rutile TiO<sub>2</sub> [P4<sub>2</sub>/mnm, no. 136], mercury on the titanium site, charge -2, atom: Ti with 6 O at 1.86 to 2.00 Å, 3.0 Å from the defect | r2SCAN | Ti Bader charge q (ground state) 2.31 e | Bader charge difference Δq of Ti (defective minus pristine crystal) -0.03 e
clean (100) surface of TiN, surface Ti atom (bonded to 5 N, and to Se of the adsorbate; 0.1 Å below the adsorbate-free surface's top heavy atom) beside intact adsorbed H2Se, coverage = 0.86/nm2 | r²SCAN on r²SCAN+rVV10 geometries | ground-state q<sub>Bader</sub>(Ti) 1.80 e | Bader atomic charge q(Ti) in the core-hole final state, hole charge counted 1.43 e